Relaxed structures from a DFT study of Si on P's site at the In core of the 90° Shockley partial in InP (F-43m)

They can include metastable forms and reference structures, such as a clean host or a free molecule. Learned potentials proposed many of the starting structures, and made any amorphous part.

The defect in the dipole's cell (In288P287Si, charge +2, net moment 1 μB), relaxed in r2SCAN:
576
Lattice="20.4103 -20.5032 0.021 22.9027 20.5032 -0.0398 0 0 16.707" pbc="T T T"
P 11.424 -10.691 0.022
In 21.086 -9.819 0.004
P 21.137 -7.261 0.007
P 28.304 -7.26 0.006
In 16.332 -6.402 0.001
In 23.545 -6.396 0.005
In 30.703 -6.423 0.027
P 30.781 -3.86 0.011
P 37.695 -3.926 -0.003
P 8.854 -3.838 0.019
P 16.489 -3.842 0.005
P 23.693 -3.837 0.003
In 18.933 -2.988 0.009
In 26.099 -2.958 -0.005
P 3.577 -0.447 0.003
P 19.32 -0.447 0.008
In 8.193 0.502 0.01
P 36.883 2.932 -0.013
P 22.064 2.987 -0.002
P 15.018 3.11 0.007
In 17.399 3.912 0.011
In 24.486 3.863 -0.009
In 10.301 3.976 -0.011
P 24.598 6.417 -0.004
P 31.884 6.35 0.036
P 17.447 6.451 0.014
In 34.31 7.233 -0.009
In 12.675 7.288 -0.007
In 19.842 7.288 0.001
In 27.02 7.261 -0.002
P 12.655 9.818 -0.005
P 19.845 9.836 0.006
P 27.054 9.822 -0.01
In 15.053 10.645 0.04
In 22.243 10.694 -0.01
In 29.475 10.673 -0.002
P 29.443 13.238 -0.028
P 22.186 13.251 -0.019
In 17.397 14.032 -0.003
In 24.592 14.098 -0.03
In 31.867 3.773 0.111
P 15.009 13.188 0.092
In 14.553 0.602 0.216
In 33.184 -3.083 0.288
P 33.933 -0.614 0.898
In 12.056 0.625 1.5
P 36.007 -0.629 1.735
In 12.675 -6.324 2.041
P 12.755 -3.731 1.958
P 30.045 -0.497 2.008
In 25.375 0.445 1.996
In 40.861 0.449 2.019
P 11.45 3.064 2.032
In 6.748 3.918 2.038
In 9.063 7.316 2.049
In 23.223 17.508 2.039
P 22.866 20.059 2.011
P 17.633 -17.507 2.078
In 20.039 -16.646 2.08
P 19.916 -14.094 2.085
P 27.089 -14.048 2.075
In 15.029 -13.27 2.093
In 22.315 -13.233 2.084
P 15.038 -10.69 2.091
P 22.287 -10.68 2.087
P 29.45 -10.657 2.088
In 31.863 -9.88 2.098
In 10.219 -9.788 2.109
In 17.463 -9.826 2.094
In 24.683 -9.815 2.089
P 17.518 -7.258 2.102
P 24.721 -7.263 2.09
P 31.846 -7.348 2.099
P 10.236 -7.2 2.093
In 19.944 -6.406 2.097
In 27.119 -6.416 2.089
P 27.225 -3.86 2.08
P 5.221 -3.828 2.092
P 20.099 -3.844 2.107
In 36.513 -3.14 2.099
In 7.65 -2.969 2.12
In 15.282 -2.952 2.072
In 22.524 -2.969 2.089
In 29.621 -3.036 2.096
P 22.928 -0.427 2.065
In 4.766 0.435 2.091
In 18.245 0.429 2.131
P 4.401 2.98 2.059
P 18.504 2.982 2.1
P 25.704 2.99 2.066
In 35.547 3.712 2.075
In 28.162 3.821 2.073
In 20.904 3.855 2.093
In 13.814 3.976 2.061
P 35.512 6.306 2.065
P 21.005 6.41 2.092
P 28.242 6.387 2.08
P 13.852 6.499 2.095
In 30.677 7.23 2.127
In 16.263 7.281 2.103
In 23.408 7.279 2.087
P 16.252 9.821 2.122
P 23.438 9.838 2.082
P 30.706 9.811 2.089
In 18.646 10.67 2.097
In 25.85 10.691 2.077
P 18.59 13.22 2.094
P 25.813 13.255 2.064
In 20.977 14.087 2.073
In 28.231 14.107 2.063
P 20.838 16.643 2.052
In 34.228 -6.53 2.227
P 7.234 -0.406 2.17
P 15.852 -0.446 2.155
P 33.035 2.879 2.249
P 34.164 -3.994 2.412
In 32.349 0.414 2.649
P 12.203 -0.418 3.891
P 39.57 -0.439 4.033
In 28.822 0.427 4.041
In 37.087 0.424 3.981
In 11.604 -2.93 4.103
P 3.547 -0.459 4.132
P 26.433 -0.439 4.136
In 1.135 0.435 4.127
P 14.918 2.982 4.136
P 36.857 2.965 4.142
P 7.922 3.129 4.141
In 39.292 3.839 4.12
In 10.307 3.982 4.114
P 10.266 6.507 4.132
P 29.505 13.298 4.15
P 24.436 16.643 4.13
In 19.635 17.525 4.125
P 21.234 -17.518 4.168
In 23.621 -16.647 4.168
P 16.279 -14.105 4.174
P 23.507 -14.099 4.173
In 18.696 -13.245 4.172
In 25.891 -13.23 4.173
P 11.425 -10.696 4.189
P 18.679 -10.686 4.176
P 25.854 -10.687 4.178
In 28.246 -9.851 4.177
In 13.835 -9.782 4.173
In 21.089 -9.828 4.177
P 21.14 -7.27 4.18
P 28.247 -7.316 4.181
P 13.866 -7.194 4.159
In 30.661 -6.583 4.192
In 16.314 -6.377 4.188
In 23.545 -6.403 4.178
In 9.03 -6.288 4.182
P 30.639 -4.063 4.169
P 37.702 -3.902 4.201
P 16.432 -3.809 4.203
P 23.687 -3.847 4.175
P 9.054 -3.671 4.175
In 3.937 -3.011 4.167
In 18.901 -2.973 4.189
In 26.091 -2.985 4.168
P 19.338 -0.437 4.248
In 14.658 0.423 4.224
In 21.777 0.436 4.185
P 29.354 2.944 4.184
P 22.084 2.985 4.174
In 17.321 3.839 4.178
In 24.505 3.855 4.159
P 31.88 6.344 4.24
P 17.41 6.394 4.19
P 24.615 6.416 4.167
In 34.311 7.222 4.158
In 12.667 7.315 4.181
In 19.81 7.253 4.179
In 27.036 7.274 4.165
P 12.646 9.845 4.183
P 19.831 9.807 4.18
P 27.079 9.843 4.161
In 15.059 10.628 4.217
In 22.228 10.675 4.171
In 29.502 10.714 4.17
P 22.177 13.233 4.16
In 17.398 14.048 4.188
In 24.579 14.085 4.15
In 8.262 0.619 4.28
In 31.85 3.766 4.331
P 15.028 13.162 4.268
In 32.925 -3.119 4.491
P 32.248 -0.633 5.129
In 10.962 0.628 5.819
P 30.169 -0.631 5.951
P 36.126 -0.502 6.129
In 40.808 0.434 6.126
P 5.203 -3.853 6.245
In 29.582 -3.123 6.243
In 7.627 -2.987 6.233
P 7.054 -0.459 6.243
In 4.653 0.44 6.225
P 4.394 2.99 6.236
P 11.434 3.088 6.2
In 13.854 3.884 6.244
In 28.127 3.85 6.246
P 35.562 6.393 6.246
In 9.065 7.31 6.227
P 25.805 13.238 6.237
In 20.972 14.089 6.244
In 28.222 14.086 6.236
P 20.826 16.648 6.216
In 23.212 17.512 6.21
P 22.837 20.064 6.154
P 17.604 -17.517 6.252
In 20.016 -16.656 6.253
P 19.903 -14.101 6.264
P 27.089 -14.051 6.268
In 15.072 -13.225 6.265
In 22.305 -13.241 6.262
P 15.054 -10.657 6.259
P 22.277 -10.687 6.269
P 29.451 -10.659 6.266
In 31.858 -9.859 6.295
In 10.221 -9.793 6.275
In 17.479 -9.817 6.264
In 24.674 -9.824 6.267
P 17.531 -7.257 6.263
P 24.707 -7.274 6.271
P 31.846 -7.325 6.304
P 10.234 -7.205 6.268
In 19.953 -6.405 6.268
In 27.108 -6.445 6.275
In 12.668 -6.322 6.267
P 27.189 -3.894 6.269
P 20.106 -3.849 6.265
P 12.734 -3.725 6.273
In 22.529 -2.977 6.265
In 36.507 -3.048 6.274
In 15.243 -2.932 6.31
P 22.931 -0.437 6.275
In 18.1 0.433 6.319
In 25.344 0.459 6.253
P 18.482 2.974 6.266
P 25.685 3 6.259
In 20.894 3.842 6.257
In 35.643 3.836 6.272
In 6.751 3.914 6.252
P 13.839 6.429 6.252
P 21 6.4 6.264
P 28.231 6.409 6.262
In 16.241 7.259 6.279
In 23.407 7.266 6.254
In 30.664 7.255 6.304
P 16.244 9.802 6.303
P 23.435 9.825 6.256
P 30.702 9.828 6.266
In 18.64 10.651 6.268
In 25.848 10.676 6.251
P 18.593 13.2 6.266
In 34.239 -6.521 6.371
P 15.623 -0.384 6.426
P 33.222 2.936 6.429
P 34.19 -3.98 6.486
In 33.846 0.463 6.818
P 10.522 -0.47 8.089
In 29.121 0.435 8.194
In 37.364 0.401 8.163
P 21.223 -17.52 8.34
In 23.609 -16.644 8.339
P 23.513 -14.091 8.349
In 25.893 -13.198 8.347
P 13.889 -7.223 8.341
P 8.849 -3.843 8.324
In 3.945 -3.016 8.338
In 11.272 -2.967 8.281
In 26.099 -2.958 8.349
P 3.516 -0.464 8.312
P 39.753 -0.455 8.267
P 26.631 -0.432 8.266
In 1.088 0.428 8.303
In 21.739 0.44 8.344
In 8.162 0.464 8.325
P 36.883 2.931 8.341
P 7.944 3.015 8.312
P 29.389 2.973 8.312
In 24.485 3.862 8.345
In 39.293 3.852 8.316
In 10.285 3.964 8.287
P 24.597 6.415 8.35
P 10.259 6.488 8.31
In 34.311 7.233 8.338
In 12.669 7.28 8.335
P 12.653 9.811 8.346
P 27.053 9.819 8.345
In 22.238 10.689 8.344
P 22.18 13.246 8.334
P 29.442 13.234 8.333
In 17.396 14.03 8.35
In 24.585 14.09 8.326
P 24.437 16.65 8.297
In 19.64 17.492 8.315
P 16.281 -14.093 8.357
In 18.697 -13.236 8.355
P 11.424 -10.691 8.364
P 18.675 -10.676 8.358
P 25.877 -10.653 8.355
In 13.839 -9.8 8.353
In 21.086 -9.82 8.357
In 28.278 -9.814 8.358
P 21.137 -7.261 8.362
P 28.304 -7.263 8.363
In 8.96 -6.406 8.365
In 16.331 -6.402 8.355
In 23.544 -6.396 8.36
In 30.703 -6.424 8.382
P 30.782 -3.861 8.366
P 37.694 -3.927 8.35
P 16.486 -3.843 8.352
P 23.692 -3.837 8.357
In 18.931 -2.989 8.359
P 19.321 -0.448 8.369
P 22.064 2.985 8.352
P 15.011 3.1 8.351
In 17.392 3.906 8.359
P 17.442 6.446 8.366
P 31.885 6.35 8.388
In 19.838 7.284 8.354
In 27.02 7.258 8.353
P 19.841 9.832 8.359
In 15.05 10.641 8.391
In 29.475 10.669 8.358
P 15.008 13.185 8.445
In 31.867 3.773 8.464
In 33.185 -3.084 8.643
In 14.562 0.59 8.574
P 33.935 -0.615 9.253
In 12.045 0.651 9.794
P 36.009 -0.63 10.09
P 12.759 -3.692 10.316
In 25.375 0.445 10.35
P 11.457 3.081 10.339
P 17.63 -17.51 10.433
In 20.035 -16.646 10.434
P 19.914 -14.094 10.439
P 27.088 -14.057 10.429
In 15.028 -13.268 10.446
In 22.312 -13.232 10.436
P 15.035 -10.688 10.445
P 22.285 -10.68 10.441
P 29.452 -10.677 10.445
In 31.861 -9.886 10.449
In 17.46 -9.825 10.448
In 24.681 -9.815 10.443
P 24.72 -7.263 10.445
P 10.236 -7.219 10.445
In 27.119 -6.416 10.444
In 12.655 -6.293 10.396
P 27.225 -3.861 10.435
P 5.192 -3.846 10.425
In 15.278 -2.955 10.42
In 22.521 -2.97 10.441
P 7.079 -0.472 10.4
P 30.045 -0.498 10.361
P 22.928 -0.428 10.42
In 4.646 0.442 10.393
In 40.859 0.446 10.378
P 4.388 2.992 10.41
P 25.703 2.989 10.42
In 35.547 3.714 10.429
In 28.161 3.819 10.426
In 6.744 3.911 10.364
In 20.9 3.853 10.446
In 13.824 3.984 10.405
P 35.51 6.308 10.417
P 21.002 6.408 10.444
P 28.241 6.384 10.434
P 13.851 6.504 10.443
In 9.069 7.292 10.404
In 23.405 7.274 10.44
P 23.432 9.832 10.435
P 30.707 9.806 10.445
In 18.645 10.67 10.45
In 25.844 10.682 10.433
P 18.588 13.219 10.448
P 25.804 13.243 10.418
In 20.975 14.086 10.427
In 28.223 14.093 10.431
P 20.84 16.643 10.405
In 23.226 17.505 10.392
P 22.864 20.058 10.373
In 10.222 -9.792 10.455
P 31.845 -7.354 10.452
P 17.515 -7.257 10.458
In 19.941 -6.406 10.451
P 20.096 -3.845 10.459
In 36.514 -3.142 10.454
In 7.639 -3.035 10.483
In 29.621 -3.037 10.45
P 15.851 -0.45 10.519
In 18.241 0.43 10.492
P 18.5 2.982 10.451
In 30.676 7.228 10.481
In 16.262 7.283 10.455
P 16.25 9.822 10.474
In 34.227 -6.533 10.58
P 33.035 2.879 10.602
P 34.165 -3.997 10.766
In 32.35 0.414 11.002
P 12.127 -0.358 12.268
In 37.09 0.425 12.337
P 39.574 -0.439 12.395
In 28.822 0.427 12.394
In 10.352 3.921 12.445
P 21.23 -17.522 12.523
In 23.612 -16.641 12.522
P 16.278 -14.105 12.528
P 23.503 -14.095 12.528
In 18.695 -13.245 12.527
In 25.889 -13.232 12.524
P 11.422 -10.696 12.542
P 18.676 -10.686 12.53
P 25.855 -10.689 12.531
In 28.249 -9.858 12.53
In 13.828 -9.773 12.523
In 21.087 -9.828 12.531
P 21.138 -7.271 12.534
P 28.248 -7.322 12.534
P 13.858 -7.185 12.506
In 30.661 -6.585 12.545
In 16.307 -6.372 12.542
In 23.543 -6.402 12.531
In 9.034 -6.255 12.534
P 30.639 -4.066 12.522
P 23.684 -3.847 12.528
Si 9.069 -3.658 12.522
In 3.948 -3.018 12.521
In 18.898 -2.974 12.542
In 26.089 -2.984 12.521
In 11.563 -2.896 12.462
P 3.549 -0.458 12.503
P 26.434 -0.439 12.489
In 1.135 0.431 12.493
In 21.776 0.435 12.54
In 7.773 0.645 12.501
P 29.354 2.943 12.538
P 14.915 2.995 12.489
P 22.081 2.983 12.527
P 36.856 2.967 12.497
P 7.931 3.13 12.495
In 17.323 3.843 12.53
In 39.292 3.839 12.475
In 24.501 3.851 12.513
P 17.41 6.398 12.543
P 24.61 6.411 12.52
P 10.263 6.456 12.492
In 34.311 7.224 12.512
In 12.658 7.304 12.529
In 19.812 7.255 12.532
In 27.031 7.266 12.519
P 12.64 9.835 12.535
P 19.831 9.808 12.533
P 27.072 9.831 12.515
In 22.228 10.676 12.524
In 29.493 10.708 12.524
P 22.176 13.234 12.514
P 29.509 13.276 12.502
In 17.396 14.046 12.542
In 24.579 14.085 12.504
P 24.441 16.645 12.484
In 19.64 17.524 12.481
P 37.705 -3.903 12.555
P 16.431 -3.805 12.556
P 19.337 -0.437 12.605
In 14.628 0.436 12.557
P 31.879 6.343 12.594
In 15.054 10.622 12.57
P 15.027 13.158 12.621
In 31.85 3.767 12.684
In 32.925 -3.121 12.844
P 32.248 -0.634 13.481
P 30.169 -0.631 14.304
In 11.389 0.639 14.431
P 36.125 -0.502 14.482
In 40.819 0.434 14.488
P 22.853 20.067 14.528
P 17.607 -17.517 14.607
In 20.019 -16.657 14.61
P 19.903 -14.102 14.618
P 27.091 -14.049 14.619
In 15.07 -13.223 14.617
In 22.304 -13.241 14.62
P 15.051 -10.656 14.608
P 22.277 -10.687 14.622
P 29.455 -10.67 14.618
In 31.858 -9.861 14.649
In 10.223 -9.796 14.637
In 17.476 -9.816 14.617
In 24.673 -9.824 14.618
P 17.528 -7.255 14.615
P 24.707 -7.274 14.623
P 10.234 -7.223 14.623
In 19.951 -6.405 14.621
In 27.107 -6.444 14.625
In 12.658 -6.316 14.615
P 27.188 -3.893 14.621
P 5.204 -3.841 14.617
P 20.104 -3.849 14.619
P 12.76 -3.718 14.613
In 29.581 -3.123 14.596
In 7.649 -3.015 14.565
In 22.527 -2.977 14.619
In 36.507 -3.048 14.627
P 7.095 -0.447 14.633
P 22.932 -0.438 14.628
In 4.661 0.446 14.601
In 25.344 0.458 14.607
P 4.396 2.996 14.588
P 18.48 2.978 14.621
P 25.684 3 14.612
P 11.462 3.131 14.591
In 20.893 3.843 14.61
In 28.126 3.849 14.599
In 35.642 3.838 14.627
In 6.749 3.92 14.622
In 13.894 3.924 14.605
P 21 6.401 14.618
P 28.23 6.406 14.616
P 35.56 6.395 14.602
P 13.846 6.458 14.608
In 9.072 7.297 14.581
In 16.253 7.272 14.633
In 23.407 7.267 14.607
P 23.436 9.827 14.609
P 30.702 9.824 14.618
In 18.645 10.657 14.622
In 25.849 10.679 14.601
P 18.596 13.205 14.62
P 25.809 13.242 14.59
In 20.976 14.093 14.598
In 28.228 14.095 14.573
P 20.835 16.652 14.572
In 23.224 17.514 14.568
P 31.846 -7.327 14.657
In 34.239 -6.522 14.724
In 15.249 -2.928 14.67
In 18.09 0.437 14.668
In 30.663 7.254 14.658
P 16.248 9.812 14.657
P 34.19 -3.981 14.84
P 15.607 -0.372 14.765
P 33.221 2.937 14.782
In 33.845 0.463 15.171
P 10.539 -0.503 16.497
In 29.121 0.434 16.547
In 37.363 0.402 16.515
In 11.29 -3.013 16.618
P 39.751 -0.455 16.62
P 26.631 -0.432 16.62
P 21.233 -17.521 16.695
In 23.619 -16.647 16.703
P 16.281 -14.093 16.709
P 23.516 -14.094 16.704
In 18.697 -13.236 16.709
In 25.893 -13.195 16.703
P 18.675 -10.676 16.71
P 25.877 -10.652 16.706
In 13.841 -9.806 16.705
In 28.278 -9.81 16.704
P 13.892 -7.23 16.683
In 8.961 -6.403 16.706
In 3.958 -3.005 16.697
In 1.129 0.429 16.671
In 21.739 0.441 16.694
P 7.954 3.041 16.679
P 29.389 2.973 16.666
In 39.294 3.853 16.67
P 10.265 6.497 16.673
P 24.45 16.658 16.661
In 19.641 17.493 16.668
